At the HSE06 on r2SCAN geometries level, a Ga atom (bonded to 5 O at 1.87 to 1.99 Å) in amorphous In-Ga-Zn-O (In:Ga:Zn = 4:2:3) (no defects, quench #6) (remark: such values missed their lab check; a learned potential made the glass) shows a C_Q (e²qQ/h) of ⁷¹Ga of 14.9 MHz.